First-principles data

r²SCAN+rVV10 shifted to the HSE06 gap predicts that Br4 Cl2 Rb2 Zr1 in I4/mmm has a no(589 nm) of 1.95 and a refractive index along the c axis at 589 nm of 1.89.